Computed values

Crystal & Symmetry & Theory & Bulk modulus B$_{0}$ [GPa] \\
\hline
Ba4Cd4P4Br3Cl & R3m & PET-MAD-S 1.6+D3(BJ) (machine-learned potential) & 29 \\
YSc4AlN6 & P3m1 & PET-MAD-S 1.6 (machine-learned potential) & 192 \\
La8Sb2SeS5 & Fmmm & PET-MAD-S 1.6 (machine-learned potential) & 67 \\
MgHg4Se5 & I-4m2 & PET-MAD-S 1.6+D3(BJ) (machine-learned potential) & 48 \\